Formula	Case	Method	Remark	Result
solid Zn(C13H30N3S)2 (C13H30N3S has SMILES CC(C)(C)N=S(C)(=NC(C)(C)C)[N-]C(C)(C)C)	molecular crystal, C2/c, Z = 2 (primitive cell), ordered model of the disordered structure	r2SCAN-D4//rev-vdW-DF2	the same calculation in rev-vdW-DF2 missed its lab check on differences between like compounds	static sublimation energy (no vibrations) 136.0 kJ/mol; sublimation enthalpy at 298 K (estimated as the static energy minus 2RT) 131.0 kJ/mol; D4 dispersion part of the static sublimation energy 103.8 kJ/mol
solid Os(C6H8)(C6H6) (C6H8 has SMILES C1=CCCC=C1)	molecular crystal, space group P212121, 4 formula units per primitive cell, hypothetical packing copied from the Ru analogue	r2SCAN-D4//rev-vdW-DF2	the same calculation in rev-vdW-DF2 missed its lab check on differences between like compounds	static sublimation energy (no vibrations) 93.9 kJ/mol; sublimation enthalpy at 298 K (estimated as the static energy minus 2RT) 88.9 kJ/mol; D4 dispersion part of the static sublimation energy 60.3 kJ/mol
the sublimation 1/2 Zn2(C7H12NS2)4(s) → ZnC14H24N2S4(g) (C7H12NS2 has SMILES S=C([S-])N1CCCCCC1)	molecular crystal, space group P21/c, 2 formula units per primitive cell	r2SCAN-D4//rev-vdW-DF2	the same calculation in rev-vdW-DF2 missed its lab check on differences between like compounds	static sublimation energy (no vibrations) 165.1 kJ/mol; sublimation enthalpy at 298 K (estimated as the static energy minus 2RT) 160.1 kJ/mol
solid In(C11H24N3)3 (C11H24N3 has SMILES CCN(CC)C(=NC(C)C)[N-]C(C)C)	molecular solid, space group: C2/c, formula units per primitive cell: 2	r2SCAN-D4//rev-vdW-DF2	the same calculation in rev-vdW-DF2 missed its lab check on differences between like compounds	static sublimation energy (no vibrations) 142.4 kJ/mol; sublimation enthalpy at 298 K (estimated as the static energy minus 2RT) 137.5 kJ/mol; D4 dispersion part of the static sublimation energy 108.3 kJ/mol
solid Ir(C16H27)(C2H4)2 (C16H27 has SMILES Cc1c(C(C)C)c(C(C)C)[c-](C)c1C(C)C)	hypothetical P21/c molecular crystal with 4 formula units in the primitive cell, packing taken from the Rh analog	PBE0-D4//rev-vdW-DF2	the same calculation in rev-vdW-DF2 missed its lab check on differences between like compounds	static sublimation energy (no vibrations) 97.3 kJ/mol; sublimation enthalpy at 298 K (estimated as the static energy minus 2RT) 92.4 kJ/mol; D4 dispersion part of the static sublimation energy 116.4 kJ/mol
solid Hf(thd)3(NO3)	molecular crystal, P$\bar{1}$, Z = 2 (primitive cell), ordered model of the disordered structure	r2SCAN+rVV10//rev-vdW-DF2	the same calculation in rev-vdW-DF2 missed its lab check on differences between like compounds	static sublimation energy (no vibrations) 179.5 kJ/mol; sublimation enthalpy at 298 K (estimated as the static energy minus 2RT) 174.6 kJ/mol
sublimation Al2(C5H10N)2H4(s) → Al2(C5H10N)2H4(g) (C5H10N has SMILES C1CC[N-]CC1)	molecular solid, space group: P21/c, formula units per primitive cell: 2	PBE0-D4//rev-vdW-DF2	the same calculation in rev-vdW-DF2 missed its lab check on differences between like compounds	static sublimation energy (no vibrations) 96.4 kJ/mol; sublimation enthalpy at 298 K 91.8 kJ/mol; D4 dispersion part of the static sublimation energy 96.1 kJ/mol
solid C3H9NOSi (SMILES CC(C)=NO[SiH3])	molecular solid, space group: P21/c, formula units per primitive cell: 4	rev-vdW-DF2	this method missed its lab check on differences between like compounds; this functional's sublimation energies depend on the pseudopotentials	static sublimation energy (no vibrations) 66.4 kJ/mol; sublimation enthalpy at 298 K 60.8 kJ/mol; energy to separate the crystal into unrelaxed molecules 69.0 kJ/mol; energy change of a free molecule on relaxing from its shape in the crystal -2.6 kJ/mol
the sublimation 1/2 Al2(C5H8N3)2(Me)4(s) → AlC7H14N3(g) (C5H8N3 has SMILES C1CN2CC[N-]C2=N1)	molecular crystal, space group P-1, 2 formula units per primitive cell, an ordered model of a disordered crystal	r2SCAN+rVV10//rev-vdW-DF2	the same calculation in rev-vdW-DF2 missed its lab check on differences between like compounds	static sublimation energy (no vibrations) 215.8 kJ/mol; sublimation enthalpy at 298 K (estimated as the static energy minus 2RT) 210.9 kJ/mol
the sublimation 1/2 Ga2(hmds)2(Me)2(NH2)2(s) → GaC7H23N2Si2(g)	molecular crystal, space group P21/c, 2 formula units per primitive cell	PBE0-D4//rev-vdW-DF2	the same calculation in rev-vdW-DF2 missed its lab check on differences between like compounds	static sublimation energy (no vibrations) 168.0 kJ/mol; sublimation enthalpy at 298 K (estimated as the static energy minus 2RT) 163.1 kJ/mol
solid Ga(C7H9N)Cl3 (C7H9N has SMILES Cc1cncc(C)c1)	molecular solid, space group: P$\bar{1}$, formula units per primitive cell: 2	r2SCAN-D4//rev-vdW-DF2	the same calculation in rev-vdW-DF2 missed its lab check on differences between like compounds	static sublimation energy (no vibrations) 118.6 kJ/mol; sublimation enthalpy at 298 K 111.7 kJ/mol; D4 dispersion part of the static sublimation energy 55.7 kJ/mol
solid Ga(thf)Cl3	molecular solid, space group: P21/m, formula units per primitive cell: 2	r2SCAN+rVV10//rev-vdW-DF2	the same calculation in rev-vdW-DF2 missed its lab check on differences between like compounds	static sublimation energy (no vibrations) 96.9 kJ/mol; sublimation enthalpy at 298 K 91.7 kJ/mol
sublimation Ga2(OtBu)2(Me)2Cl2(s) → Ga2(OtBu)2(Me)2Cl2(g)	molecular solid, space group: P21/c, formula units per primitive cell: 2	rev-vdW-DF2	this method missed its lab check on differences between like compounds; this functional's sublimation energies depend on the pseudopotentials	static sublimation energy (no vibrations) 105.4 kJ/mol; sublimation enthalpy at 298 K (estimated as the static energy minus 2RT) 100.5 kJ/mol; energy to separate the crystal into unrelaxed molecules 109.0 kJ/mol; energy change of a free molecule on relaxing from its shape in the crystal -3.6 kJ/mol
solid Sc(C5Me5)(C4H14NSi2)2 (C4H14NSi2 has SMILES C[SiH](C)[N-][SiH](C)C)	molecular crystal, P$\bar{1}$, Z = 2 (primitive cell), ordered model of the disordered structure	r2SCAN-D4//rev-vdW-DF2	the same calculation in rev-vdW-DF2 missed its lab check on differences between like compounds	static sublimation energy (no vibrations) 119.5 kJ/mol; sublimation enthalpy at 298 K (estimated as the static energy minus 2RT) 114.5 kJ/mol; D4 dispersion part of the static sublimation energy 87.6 kJ/mol
sublimation 1/2 Rh2(C11H19N2)4(s) → RhC22H38N4(g) (C11H19N2 has SMILES CC(C)(C)c1cc(C(C)(C)C)[n-]n1)	molecular solid, space group: C2/c, formula units per primitive cell: 2	PBE0-D4//rev-vdW-DF2	the same calculation in rev-vdW-DF2 missed its lab check on differences between like compounds	static sublimation energy (no vibrations) 308.8 kJ/mol; sublimation enthalpy at 298 K 303.2 kJ/mol
Mn(CO)5H crystal	molecular solid, C2/c, 4 f.u. per primitive cell	PBE0-D4//rev-vdW-DF2	the same calculation in rev-vdW-DF2 missed its lab check on differences between like compounds	static sublimation energy (no vibrations) 61.6 kJ/mol; sublimation enthalpy at 298 K 56.9 kJ/mol; D4 dispersion part of the static sublimation energy 65.8 kJ/mol